Compound	System	Method	Remark	Result
clean TiN (100) facet	reaction C12H28NSi* → CH3* + C11H25NSi* at a full inhibitor layer of (dimethylamino)dimethyl(octyl)silane (bound by SiMe2(nOct)(NMe2) → SiC12H28N* + ½ H2; 1.1 per nm²), 1.78 nm² surface unit cell	transition-state theory on r2SCAN+rVV10	this method missed its lab check on layers' densities and losses; a higher saddle may lie on the way; faster ways of decomposing weren't searched; the product can fall back, so it assumes a further step that takes 1 s; the products may lie far above their lowest places; the saddle may be that of another motion; with estimated vibrations	lg(r_net / s⁻¹) per site, competing pathways excluded, T = 150 °C -21.8; lg(r_net / s⁻¹) per site, competing pathways excluded, T = 250 °C -17.7; lg(r_net / s⁻¹) per site, competing pathways excluded, T = 350 °C -14.9; lg(r_net / s⁻¹) per site, competing pathways excluded, T = 450 °C -12.9
bare a-HfO2	tetrakis(dimethylamido)hafnium adsorbed on a full inhibitor layer of aniline (bound by aniline → C6H6N* + H*; 1.7 per nm²), 1.19 nm² surface unit cell	transition-state theory on rev-vdW-DF2//r2SCAN+rVV10	not checked against measurements; one patch of a glass that a learned potential made; with estimated vibrations	activation energy of non-dissociative desorption at 250 °C (Arrhenius) 1.31 eV; log10[k_des,mol (s⁻¹)] at 150 °C 7.3; log10[k_des,mol (s⁻¹)] at 250 °C 10.3; log10[k_des,mol (s⁻¹)] at 350 °C 12.3
amorphous SiO2 after drying, with exposed, strained Si and a free OH coverage of 1.4 per nm²	reaction Ru(EtCp)2 → RuC14H17* + H* (Ru(EtCp)2 = bis(ethylcyclopentadienyl)ruthenium) at a full inhibitor layer of (dimethylamino)trimethylsilane (bound by SiMe3(NMe2) → SiC3H9* + C2H6N*; 0.7 per nm²), in-plane cell area 1.45 nm², pressure of the gas 10 Pa	transition-state theory on optB88-vdW//r2SCAN+rVV10	not checked against measurements; an unconfirmed saddle; one patch of a glass that a learned potential made; the slab has a lower form; with estimated vibrations	activation energy of the reaction from the adsorbed state, from the local Arrhenius slope at 250 °C 2.14 eV; log10(k/s⁻¹) from the adsorbed state at 250 °C -9.6; log10 of the reverse rate constant in s⁻¹ at 250 °C 2.3; log10 of the site-normalised forward rate (s⁻¹) at 250 °C, reverse step neglected -11.8
Ru(0001), with a full layer of H in fcc hollows	reaction Hf(MeCp)2Me(OMe) → C14H19HfO* + H* (by C-H scission; Hf(MeCp)2Me(OMe) = methoxo(methyl)bis(methylcyclopentadienyl)hafnium), 1.01 nm² cell, gas at 10 Pa	transition-state theory on optB88-vdW//r2SCAN+rVV10	r2SCAN+rVV10 missed its lab check on sticking probabilities; another reaction may be faster; crowded by its periodic images	activation energy of the reaction from the adsorbed state, from the local Arrhenius slope at 250 °C 1.60 eV; log10(k/s⁻¹) from the adsorbed state at 250 °C -2.5
amorphous WO3 with 4.1 OH per nm² (a model of tungsten's native oxide), carrying the product of O-H* + Mo(MeCp)(CO)2(NO) → O-Mo(CO)2(NO)* + MeCpH	reaction Mo(CO)2(NO)* + H2 → MoH(CO)2(NO)* + H* (with that H on an atom that held the fragment), 1.46 nm² surface unit cell	rev-vdW-DF2//r2SCAN+rVV10	not checked against measurements; one patch of a glass that a learned potential made; the path was followed in a higher electronic state; the precursor's own reaction is doubtful	reaction energy with the products still adsorbed, referenced to the separated reactants 0.92 eV
(0001) facet of hexagonal La2O3 bearing 10.0 hydroxyl (OH) groups per square nanometer	reaction O-H* + Ru(dmbd)(CO)3 → O-Ru(CO)3(dmbd·H)* (Ru(dmbd)(CO)3 = tricarbonyl(2,3-dimethylbutadiene)ruthenium), 1.20 nm² surface unit cell	HSE06-D3(BJ)//r2SCAN+rVV10	r2SCAN+rVV10 missed its lab check on barriers; a lower path may exist; other bonds change too; the slab has a lower form; the surface has many forms, and lower ones may exist	activation barrier from the adsorbed state 1.80 eV; transition-state level, with the zero of energy at the separated reactants 0.77 eV
Cu2O(100) with 5.6 bridging OH per nm² (a model of copper's native oxide), carrying the product of O-H* + Mo(NtBu)2(NMe2)2 → O-Mo(NtBu)2(NMe2)* + HNMe2	H2 adsorbed, 1.43 nm² cell, gas at 10 Pa	transition-state theory on HSE06-D3(BJ)//r2SCAN+rVV10	not checked against measurements	base-10 logarithm of the equilibrium fractional coverage of the intact adsorbate at 250 °C, without reactions -7.7
2×1 reconstruction of Si(100) with one NH2 and one H coadsorbed on each dimer and NH2 at the same end of every dimer in a row	reaction [C4H9S]* + Ru(EtCp)2 → EtCp* + [C4H9S]Ru(EtCp) (Ru(EtCp)2 = bis(ethylcyclopentadienyl)ruthenium) at a full inhibitor layer of butanethiol (bound by BuSH + NH2* → C4H9S* + NH3; 3.4 per nm²), less one molecule per cell,, 1.18 nm² surface unit cell	rev-vdW-DF2//r2SCAN+rVV10	not checked against measurements	reaction energy from the separated reactants to the separated products 2.28 eV
disordered RuO2 adlayer on Ru(0001) with surface OH coverage of 3.8 per nm² (model of native RuOx on Ru)	reaction Mo(NtBu)2(NMe2)2 → Mo(NtBu)2(NMe2)* + NMe2* (Mo(NtBu)2(NMe2)2 = bis(tert-butylimido)bis(dimethylamido)molybdenum), 1.57 nm² surface unit cell	RPBE//r2SCAN+rVV10	r2SCAN+rVV10 missed its lab check on barriers; its electronic state is in doubt; one patch of a glass that a learned potential made	transition-state level, with the zero of energy at the separated reactants 2.66 eV
bare (110) face of tungsten	HfI4 adsorbed on a full inhibitor layer of aniline (bound by aniline → C6H6N* + ½ H2; 2.7 per nm²), in-plane cell area 1.48 nm², pressure of the gas 10 Pa	transition-state theory on optB88-vdW//r2SCAN+rVV10	not checked against measurements; with estimated vibrations	base-10 logarithm of the equilibrium fractional coverage of the intact adsorbate at 250 °C, without reactions -5.5
bare (111) face of copper	reaction Ru(chd)(CO)3 → Ru(CO)3* + chd* (Ru(chd)(CO)3 = tricarbonyl(1,3-cyclohexadiene)ruthenium) at a full inhibitor layer of acetylacetone (enol) (bound by Hacac → C5H7O2* + ½ H2; 2.7 per nm²), less one molecule per cell,, in-plane cell area 1.48 nm², pressure of the gas 10 Pa	transition-state theory on r2SCAN+rVV10	not checked against measurements; a by-product's leaving isn't counted; a higher saddle may lie on the way; the inhibitors move aside, over an unknown barrier; the product can fall back, so it assumes a further step that takes 1 s; with estimated vibrations	lg(r_net / s⁻¹) per site, competing pathways excluded, T = 150 °C -1.7; lg(r_net / s⁻¹) per site, competing pathways excluded, T = 250 °C -1.8; lg(r_net / s⁻¹) per site, competing pathways excluded, T = 350 °C -3.4
amorphous MoO3 with 4.1 OH per nm² (a model of molybdenum's native oxide)	reaction Ru(EtCp)2 → C14H17Ru* + H* (by C-H scission; Ru(EtCp)2 = bis(ethylcyclopentadienyl)ruthenium) at a full inhibitor layer of 3-hexyne (bound by hexyne + H* → C6H11*; 2.7 per nm²), 1.46 nm² cell, gas at 10 Pa	transition-state theory on HSE06-D3(BJ)//r2SCAN+rVV10	not checked against measurements; a higher saddle may lie on the way; no saddle was found; one patch of a glass that a learned potential made; the product can fall back, so it assumes a further step that takes 1 s; the products lie above the transition state; with estimated vibrations	lg(r_net / s⁻¹) per site, competing pathways excluded, T = 150 °C -10.6; lg(r_net / s⁻¹) per site, competing pathways excluded, T = 250 °C -11.2; lg(r_net / s⁻¹) per site, competing pathways excluded, T = 350 °C -11.7
bare (111) face of rhodium	reaction [C6H5N]H* + Ru(EtCp)2 → [C6H5N]Ru(EtCp)* + EtCpH (Ru(EtCp)2 = bis(ethylcyclopentadienyl)ruthenium) at a full inhibitor layer of aniline (bound by aniline → C6H6N* + ½ H2; 3.0 per nm²), in-plane cell area 0.99 nm², pressure of the gas 10 Pa	transition-state theory on r2SCAN+rVV10	not checked against measurements; crowded by its periodic images; r2SCAN+rVV10's magnetism here may be an artefact; with estimated vibrations	log₁₀ of the Arrhenius prefactor for the surface reaction starting from the adsorbed state, in s⁻¹, at 250 °C 13.0; log10(k/s⁻¹) from the adsorbed state at 250 °C -11.9
amorphous Si3N4 with 4.3 NH2 and 4.3 NH per 100 Å² of surface	MoO2Cl2 adsorbed on a full inhibitor layer of octylphosphonic acid (bound by OctPO3H2 + NH2* → PC8H18O3* + NH3; 4.3 per nm²), 1.16 nm² surface unit cell	r2SCAN+rVV10	one patch of a glass that a learned potential made; the slab has a lower form	minimum Mo(molecule)–H(inhibitor) distance 3.02 Å; vertical position of the precursor's Mo atom relative to the topmost non-hydrogen atom of the unperturbed layer, positive above 0.4 Å; adsorbate net charge from Bader analysis -0.01 e
amorphous Al2O3 surface with an OH density of 7.2 nm⁻²	reaction O-[C10H23Si]* + MoO2Cl2 → O-MoOCl2(O[C10H23Si])* at a full inhibitor layer of (dimethylamino)dimethyl(octyl)silane (bound by SiMe2(nOct)(NMe2) + H* → SiC10H23* + C2H7N; 2.7 per nm²), less one molecule per cell,, 1.11 nm² surface unit cell	HSE06-D3(BJ)//r2SCAN+rVV10	not checked against measurements; one patch of a glass that a learned potential made; the slab has a lower form	transition-state level, with the zero of energy at the separated reactants 0.35 eV; activation barrier from the adsorbed state 0.99 eV; reaction energy with the products still adsorbed, referenced to the separated reactants -1.03 eV
H-terminated 4H-SiC(0001) (one H per surface Si atom)	reaction Si-H* + Hf(NEtMe)4 → Si-Hf(NEtMe)3* + HNEtMe (Hf(NEtMe)4 = tetrakis(ethylmethylamido)hafnium), in-plane cell area 1.56 nm², pressure of the gas 10 Pa	transition-state theory on HSE06-D3(BJ)//r2SCAN+rVV10	not checked against measurements; on the hexagonally stacked one of this polytype's two terraces	activation energy from the local Arrhenius slope for gaseous product desorption at 250 °C 0.40 eV; log10 k in s⁻¹ for the product desorption step at 250 °C 12.1